DFT results

## Mg3CdSe4 (space group P-43m), temperature: 300, grain: 20, mass of: Mg, mass: 112.4
Boltzmann equation in r2SCAN+rVV10, with Mg's mass set to 112.4 results
orientationally averaged lattice thermal conductivity κ_lat with boundary scattering in 20 nm grains and the mass of one element changed (r²SCAN-BTE, T = 300 K): 2.30 W/m·K

## zircon gadolinium vanadate
Meep, on r2SCAN with the gap of HSE06 results
wire-grid polarizer extinction ratio at 248 nm: 3.5 dB
WGP transmission T (λ = 248 nm): 89 %

## YMn4Ga4Al4 (space group I4/mmm)
r2SCAN, from the optical spectrum results
Drude plasma energy ħω_p: 3.71 eV

## CuMg2InSe4 (space group I-42m), bands: hse06, direction: fastest, kelvin: 300, field: 100, length: 50
ensemble Monte Carlo (on r2SCAN's valleys corrected by HSE06) results
peak electron drift velocity: 1.67 10⁷ cm/s
E-field to attain 90% of max. electron velocity: 26 kV/cm
threshold field Eth for peak electron velocity: 35 kV/cm
drop in electron drift velocity from its peak to its value at twice the peak field: 27 %
electron drift velocity under an applied field of 100 kV/cm: 1.00 10⁷ cm/s
average electron energy at 100 kV/cm: 0.638 eV

## Lu2O3 (space group Ia-3)
an optimally tuned hybrid with spin-orbit coupling results
calculated band gap: 6.26 eV
experiment: band gap 5.8 eV (cubic)

## ZnPdHo (space group P-62m, no. 189)
r2SCAN results
remark: 4f moments left out
magnetic moment: 0.00 Bohr magnetons per atom

## Ag3GeTe4 (space group I-42m, no. 121), (1 0 2)-oriented surface
r2SCAN+rVV10 results
vacuum work function: 5.09 eV

## WMg3N4 (space group Pmn2_1, no. 31)
HSE06 results
calculated minimum direct energy gap: 5.02 eV
calculated energy gap including spin-orbit interaction: 4.83 eV
mass per unit volume: 5.07 g/cm^3
signed distance to the hull of all other phases (positive above): -106 meV/atom